Computed values

Task: estimate the LAK result for Ti2HfC2 (R-3m, rhombohedral).
Answer: DOS within ~0.2 eV of E_F 0.575 states/eV per atom

Q: What does hybrid DFT (HSE06) give for GaZnMg2Ba (I4mm, tetragonal)?
A: The DOS within ~0.2 eV of E_F is 0.485 states/eV per atom.

Q: What does DFT (r2SCAN) give for Rh2ZnMg (P4/mmm)?
A: The DOS within ~0.2 eV of E_F is 0.573 states/eV per atom, the Fermi velocity averaged over the Fermi surface is 5.570 10⁵ m/s, the orientationally averaged unscreened plasma frequency is 6.734 eV, the Drude ħω_p (ab-plane component) is 6.978 eV, the c-axis unscreened plasma energy is 6.215 eV and the ρ_0λ averaged over transport directions is 8.004 10⁻¹⁶ Ω m².

Q: What does vdW-DF2 give for NiZr3O (Cmcm, orthorhombic)?
A: The DOS within ~0.2 eV of E_F is 0.773 states/eV per atom.

Task: estimate the DFT (PBEsol) result for β1-Cu3Al (Fm-3m) (+1.5% uniaxial strain along [111], other dimensions held).
Answer: DOS within ~0.2 eV of E_F 0.268 states/eV per atom, Fermi velocity averaged over the Fermi surface 11.68 10⁵ m/s, E_strained − E_unstrained 2.455 meV/atom and uniaxial stress σ (positive in tension) 4.332 GPa

Task: estimate the DFT (r2SCAN) result for CaAuCuGe2 (I-4m2).
Answer: DOS within ~0.2 eV of E_F 0.295 states/eV per atom, orientationally averaged unscreened plasma frequency 5.689 eV, Drude ħω_p (ab-plane component) 5.197 eV, c-axis unscreened plasma energy 6.565 eV, ρ_0λ averaged over transport directions 13.79 10⁻¹⁶ Ω m² and resistivity–mean free path product in the basal plane 16.37 10⁻¹⁶ Ω m²

Task: estimate the DFT (PBEsol) result for Si4C3Ge (P-43m, cubic) (+3% equibiaxial strain in (001)) (remark: doubtful: the k-mesh, or the interpolation on it, may be too coarse).
Answer: DOS within ~0.2 eV of E_F 0.136 states/eV per atom

Task: estimate the MS-B86bl result for GeSiCSn (P3m1, trigonal) (under 15 GPa pressure).
Answer: DOS within ~0.2 eV of E_F 0.029 states/eV per atom